DFT results

With DFT (PBEsol), we obtain for Mg<sub>C</sub> in 3C-silicon carbide (neutral, Mg relaxed off the site, like an interstitial beside a vacancy) (remark: from a small supercell, whose images affect the defect strongly) an on-site force constant of Mg (softest direction) of 13.2 eV/Å², an on-site force constant of Mg (intermediate direction) of 20.7 eV/Å² and an on-site force constant of Mg (stiffest direction) of 20.7 eV/Å².